DFT results

Dissolved Pt in Ti5Si3 [P63/mcm] (rich limits set by the pure elements or spontaneous vacancies, ignoring other compounds) was studied in RPBE on r2SCAN geometries (remark: not checked against measurements; a lower electronic state may exist), where its activation energy for interstitial diffusion at equilibrium under Ti-rich conditions, referenced to the most stable site equals 2.21 eV and its activation energy for interstitial diffusion at equilibrium under Si-rich conditions, referenced to the most stable site equals 1.48 eV. Within ωB97X-D3(BJ), the gas-phase abstraction Ni(tmeda)Cl2 + H → Ni(CH3N(CH2)CH2CH2N(CH3)CH3)Cl2 + H2 (tmeda: tetramethylethylenediamine) is found to have a r(H-H) for the newly formed bond in product 2 of 0.76 Å and a H–H Mayer bond order (newly formed bond, second product) of 1.00. The etch step CH3Cl(g) → CH3 (on 1 O and 1 Sr) + Cl (on 2 Sr) (CH3Cl breaking its C-Cl bond) on (001)-oriented tetragonal SrTiO3 with a clean SrO-terminated surface (1.21 nm^2 surface supercell) was studied in r2SCAN+rVV10 (remark: not checked against measurements), where its adsorption energy before reaction (negative if bound) equals -0.47 eV and its product energy with respect to the separated reactants equals -1.91 eV. Within HSE06-D3(BJ)//r2SCAN+rVV10, the reaction O-H* + HfCp2Cl2 → O-Hf(C5H5)Cl2* + CpH (HfCp2Cl2 = dichlorobis(cyclopentadienyl)hafnium) on OH-terminated a-MoO3 (4.1 OH/nm²) as a model for molybdenum native oxide (simulation cell cross-section 1.46 nm²) (remark: r2SCAN+rVV10 missed its lab check on barriers; from a constrained structure, not a true saddle; one patch of a glass that a learned potential made) is found to have a transition-state energy relative to the adsorbed state of 1.22 eV and an E_TS relative to the separated reactants of 0.47 eV.